Simulation summary

Task: estimate the r²SCAN result for an O atom (bonded to 1 In, 1 Ga and 1 Zn; 2.68 Å from the defect) at an O vacancy holding two H (charge +2; as one H on metal and a hydroxyl; the missing O was bonded to 1 Ga and 2 Zn; nearest metals Ga at 2.1 Å, Zn at 2.2 Å, Zn at 2.5 Å, Zn at 3.3 Å and Ga at 3.9 Å) in a-InGaZnO4 (low density, 5.53 g/cc) (remark: such values missed their lab check; a learned potential made the glass).
Answer: quadrupole coupling C_Q of ¹⁷O 4.65 MHz and field-gradient asymmetry η 0.74